Simulation summary

[PBE] Sc2InGaN4 in P3m1, No. 156: direction-averaged hole mass m_h (harmonic mean) = 0.621 m_e
[PBEsol] Hf3ZrO8 in P-4m2, No. 115, +1.6% biaxial strain in the (100) plane: direction-averaged hole mass m_h (harmonic mean) = 1.161 m_e, elastic strain energy = 5.105 meV/atom, average in-plane stress (tensile positive) = 4.601 GPa